Calculated properties

With SevenNet-l3i5 (machine-learned potential), we obtain for Sr$_{2}$HfZrO$_{6}$ (I4/m, #87) a lowest Γ-point phonon frequency excluding acoustic modes (imaginary reported as negative) of -89.34 cm^-1.

Calculations on In$_{2}$BSb$_{3}$ (P$\bar{3}$m1, #164) (-1% biaxial strain parallel to (11$\bar{2}$0)) with DFT-PBEsol yield a density of states within about 0.2 eV of the Fermi energy of 0.446 states/eV per atom and an average in-plane stress (tensile positive) of -1.081 GPa.

With r²SCAN+D4, we obtain for MgCd$_{2}$ZnS$_{4}$ (Pm, #6) (+2.4% biaxial strain parallel to (001)) an electron band mass of 0.20 m0.

With PET-OMAD-S (machine-learned potential), we obtain for WSiC$_{2}$ (Cm, #8) a K$_{0}$ of 226 GPa.